Computed values

We ran r2SCAN+rVV10 on the reaction H2O(g) → OH* + H* (dissociative adsorption) at neighbouring atoms of two dimers in one row (bare Ge and bare Ge) on clean Si(001)-(2×1) (lateral cell area of 2.36 nm²) (remark: not checked against measurements; a state with two lone dangling bonds may have a lower, spin-polarized form) and found that its reaction energy from separated reactants to product is -1.18 eV.
We ran r2SCAN+rVV10//rev-vdW-DF2 on the reaction MoO(OH)* → MoO* + OH* on Si-terminated tetragonal MoSi2(112) (remark: this method puts whole depositions too far uphill) and found that its reaction energy with each species adsorbed separately is -0.33 eV.
When the reaction TiBr* + H* → Ti* + HBr* on Si-terminated TiSi(210) (axes b < c < a) is calculated with rev-vdW-DF2 (remark: this method puts whole depositions too far uphill), the reaction energy with each species adsorbed separately is 2.31 eV.
When the reaction Ru(CH2CHCHCH2)* → Ru(CH2CHCHCH)* + H* on Ru(10-15) is calculated with rev-vdW-DF2 (remark: this method puts whole depositions too far uphill), the reaction energy with each species adsorbed separately is -0.27 eV.
We ran RPBE//rev-vdW-DF2 on the reaction Cu(dmap)* + H* → Cu* + Hdmap* on Cu(111) (Hdmap: 1-dimethylamino-2-propanol, dmap: 1-dimethylamino-2-propoxide) (remark: this method puts whole depositions too far uphill) and found that its reaction energy with each species adsorbed separately is 0.40 eV.
When CHCCHCCH* → CHCCH* + CHC* on Mo(321) is calculated with rev-vdW-DF2 (remark: not checked against measurements), the reaction energy with each species adsorbed separately is -0.56 eV.
When the reaction [C5H7O2]* + Ru(tmm)(CO)3 → [C5H7O2]Ru(tmm)(CO)2* + CO (Ru(tmm)(CO)3 = tricarbonyl(trimethylenemethane)ruthenium) at a full inhibitor layer of acetylacetone (enol) (bound by Hacac + NH2* → C5H7O2* + NH3; 3.4 per nm²) on amorphous Si3N4 with 4.3 NH2 and 4.3 NH per nm² (1.16 nm² cell) is calculated with ωB97M-V//r2SCAN+rVV10 (remark: not checked against measurements; its edge-sharing tetrahedra may be unusually reactive; one patch of a glass that a learned potential made; the slab has a lower form), the final-state energy with products adsorbed, relative to reactants at infinite separation is 0.49 eV and the ΔE, separated reactants → separated products is 0.65 eV.
When the reaction Ni(CH3N(CH3)CH2C(CH3)O)(dmap)* → Ni(dmap)* + CH3N(CH3)CH2C(CH3)O* on Ni-terminated δ-Ni2Si(100) (axes b < a < c) (dmap: 1-dimethylamino-2-propoxide) is calculated with r2SCAN+rVV10//rev-vdW-DF2 (remark: this method puts whole depositions too far uphill), the reaction energy with each species adsorbed separately is -0.56 eV.
When the reaction O-ZrCl3* + H2O → O-ZrCl2(OH)* + HCl (co-reactant's ligand exchange; following O-H* + ZrCl4 → O-ZrCl3* + HCl; the grafted Zr is bonded to one O and one OH of the surface) on amorphous InGaZnO4 surface bearing 6.9 OH groups per nm² (lateral cell area of 1.16 nm²) is calculated with RPBE//r2SCAN+rVV10 (remark: not checked against measurements; one patch of a glass that a learned potential made; other bonds change too; the reference surface relaxed to a lower form), the energy of reaction between isolated reactants and isolated products is 0.29 eV, the reaction energy ΔE, separated reactants → adsorbed products (before desorption) is 0.20 eV and the energy cost of desorbing the gaseous product from the surface is 0.09 eV.
When the elementary step SiHCH3* + * → SiCH3* + H* on Ni(111) is calculated with RPBE//rev-vdW-DF2 (remark: not checked against measurements), the reaction energy with each species adsorbed separately is -0.32 eV.
When HCN_ad → CN_ad + H_ad on PtSi (011) (Si-terminated, axes b < a < c) is calculated with optB88-vdW//rev-vdW-DF2 (remark: not checked against measurements), the reaction energy with each species adsorbed separately is -0.45 eV.
We ran rev-vdW-DF2//r2SCAN+rVV10 on the reaction O-H* + WCl5 → O-WCl4* + HCl at a full inhibitor layer of (dimethylamino)trimethylsilane (bound by SiMe3(NMe2) + H* → SiC3H9* + C2H7N; 2.7 per nm²), less one molecule per cell, on a-Al2O3 with an OH site density of 7.2 sites/nm² (slab cell with a surface area of 1.11 nm²) (remark: not checked against measurements; one patch of a glass that a learned potential made; the slab has a lower form) and found that its final-state energy with products adsorbed, relative to reactants at infinite separation is -1.76 eV and its ΔE, separated reactants → separated products is -1.32 eV.
When the ligand transfer F* + SiHCl(CH3)2 → Cl* + SiHF(CH3)2, which hands Cl to a top Mg atom (originally bonded to 5 F) on MgF2(110) surface (A = 1.58 nm² per surface cell) is calculated with HSE06-D3(BJ)//r2SCAN+rVV10 (remark: not checked against measurements; the ligand ends on another atom), the E_rxn, isolated reactants to isolated products is -0.07 eV and the desorption energy of the gaseous reaction product is 0.58 eV.
When the reaction cyclo[CCHCHCHCH]* → CHCHCHCHC* on Ir(111) is calculated with rev-vdW-DF2 (remark: not checked against measurements), the reaction energy with each species adsorbed separately is -0.77 eV.
When the elementary step CHCO* + * → CHC* + O* on Pt(111) is calculated with optB88-vdW//rev-vdW-DF2 (remark: not checked against measurements), the reaction energy with each species adsorbed separately is 1.70 eV.
When the conversion of Al(CH3)* + H* to Al* + CH4* over the rhodium (111) surface is calculated with r2SCAN+rVV10//rev-vdW-DF2 (remark: this method puts whole depositions too far uphill; the slab's lower magnetic state isn't used), the reaction energy with each species adsorbed separately is 0.74 eV.
When the reaction of Ti(N(CH3)2)2Cl2* with AlH(CH3)2* to form Ti(N(CH3)2)2Cl* and AlH(CH3)2Cl* on Al-terminated Al3Ti(110) is calculated with RPBE//rev-vdW-DF2 (remark: this method puts whole depositions too far uphill), the reaction energy with each species adsorbed separately is -0.09 eV.
When CH3CH2CH2CH2(ads) → CH3CH2CH2CH(ads) + H(ads) on CoSi(100) with mixed Co/Si termination is calculated with RPBE//rev-vdW-DF2 (remark: not checked against measurements), the reaction energy with each species adsorbed separately is 0.39 eV.
We ran r2SCAN+rVV10 on the reaction HfCl4 → HfCl3* + Cl* at a full inhibitor layer of benzaldehyde (bound by benzaldehyde → C7H5O* + ½ H2; 2.0 per nm²) on bare W(110) surface (slab cell with a surface area of 1.48 nm²) (remark: not checked against measurements; the inhibitors move aside, over an unknown barrier) and found that its final-state energy with products adsorbed, relative to reactants at infinite separation is -1.67 eV.
When the reaction RuCpEt(CO)2 → Ru(C5H5)Et(CO)* + CO (RuCpEt(CO)2 = dicarbonyl(cyclopentadienyl)(ethyl)ruthenium) at a full inhibitor layer of (dimethylamino)trimethylsilane (bound by SiMe3(NMe2) + H* → SiC3H9* + C2H7N; 0.7 per nm²) on methyl-terminated amorphous SiO2 with residual OH (2.8 Si-CH3 and 1.4 OH per nm²), a model of SiOCH (slab cell with a surface area of 1.45 nm²) is calculated with r2SCAN+rVV10 (remark: not checked against measurements; one patch of a glass that a learned potential made; the slab may have a lower form), the final-state energy with products adsorbed, relative to reactants at infinite separation is 1.51 eV.
We ran r2SCAN+rVV10//rev-vdW-DF2 on the reaction CH2OH* → HCHO* + H* on Hf/N-terminated HfN(100) (remark: not checked against measurements; the program warned about an electronic state) and found that its reaction energy with each species adsorbed separately is -1.13 eV.
We ran RPBE//rev-vdW-DF2 on the reaction CH2C* → CHC* + H* on Co(0001) (remark: not checked against measurements) and found that its reaction energy with each species adsorbed separately is -0.03 eV.
We ran rev-vdW-DF2 on r2SCAN+rVV10 geometries on the reaction Si-O + HCl → Si-Cl + H-O of one molecule with one Si-O bond in H-free amorphous silicon oxycarbide with 9 at.% C (Si42C10O64 model) (attack on Si bonded to 3 O and 1 C, cleaving one typical 1.66 Å bond to O that bridges 2 Si at 129°) (remark: the same calculation in r2SCAN+rVV10 missed its lab check on reaction energies; the glass is a bond-switching model) and found that its ΔrE relative to the infinitely separated molecule and glass, negative if exoergic is 1.36 eV.
We ran r2SCAN+rVV10//rev-vdW-DF2 on the reaction SiO* → O* + Si* on Si-terminated CoSi2(111) (remark: not checked against measurements) and found that its reaction energy with each species adsorbed separately is 0.66 eV.
We ran PBE0-D3(BJ) on r2SCAN+rVV10 geometries on the reaction Mg-O + H2O → Mg-OH + H-O of one molecule with one Mg-O bond in amorphous MgAl2O4 (at one 2.05 Å bond picked as typical, with the attacked Mg bonded to 5 O, and the leaving O to 3 Al and 1 Mg at angles of 96°, 111° and 114° to the bond) (remark: the same calculation in r2SCAN+rVV10 missed its lab check on reaction energies; a learned potential made the glass; other bonds change too; the search is unsure in glasses with a metal; the attacked bond doesn't fully break) and found that its ΔrE relative to the infinitely separated molecule and glass, negative if exoergic is 0.58 eV.
We ran r2SCAN+rVV10//rev-vdW-DF2 on splitting of CH3NH2* into CH3* + NH2* on the mixed aluminum/iridium-terminated IrAl(110) surface (remark: not checked against measurements) and found that its reaction energy with each species adsorbed separately is -0.01 eV.
We ran optB88-vdW//rev-vdW-DF2 on the reaction cyclo[C(CH3)CH2CH2CHCH]* → MeCpH* + H* on Al/Sc-terminated Al3Sc(111) (MeCpH: 1-methylcyclopentadiene) (remark: not checked against measurements) and found that its reaction energy with each species adsorbed separately is -0.10 eV.
When the reaction Be (adatom) + Al (top layer) → Be (top layer) + Al (adatom) (an adatom's exchange into the top layer) on clean AlN(10-10) (1.23 nm² cell) is calculated with rev-vdW-DF2//r2SCAN+rVV10 (remark: not checked against measurements), the reaction energy ΔE is -0.76 eV.
We ran rev-vdW-DF2 on the reaction CH3N* → CH3* + N* on Al/Co-terminated CoAl(110) (remark: not checked against measurements) and found that its reaction energy with each species adsorbed separately is -0.04 eV.
We ran RPBE//rev-vdW-DF2 on ring opening of adsorbed cyclo[CCCHCHCH] to adsorbed CCHCHCHC on the mixed Al/Rh-terminated RhAl(110) surface (remark: not checked against measurements) and found that its reaction energy with each species adsorbed separately is 0.31 eV.
We ran rev-vdW-DF2//r2SCAN+rVV10 on the reaction Si-H* + BCl3 → Si-BCl2* + HCl on Si(110), with one H on each top Si atom (1.25 nm² cell) (remark: not checked against measurements) and found that its final-state energy with products adsorbed, relative to reactants at infinite separation is 0.63 eV, its ΔE, separated reactants → separated products is 0.79 eV and its reaction energy for desorption of the gaseous product is 0.15 eV.
When SiH2I2_ads → SiHI2_ads + H_ads on silicon-terminated NbSi2(10-12) is calculated with rev-vdW-DF2 (remark: not checked against measurements; an adsorbate has partly split), the reaction energy with each species adsorbed separately is -0.19 eV.